* clean platinum (111) surface, reaction HfCl4 → HfCl3* + Cl*, 1.07 nm² cell: r²SCAN+rVV10 (remark: its electronic state is in doubt) atoms-in-molecules (AIM) charge of the reacting Pt atom at the transition state -0.34 e, atoms-in-molecules (AIM) charge of the reacting Hf atom at the transition state 2.29 e, atoms-in-molecules (AIM) charge of the reacting Cl atom at the transition state -0.38 e